First-principles data

- ScTlGeCl6 (P312, no. 149): PET-OMat-S (machine-learned potential) E_form -1.65 eV/atom
- TaRuO4 (tantalum ruthenium oxide) (I4_1md, no. 109), (1 1 0) surface plane, 4.8 Å film: GGA-PBEsol γ_surf 1.57 J m⁻²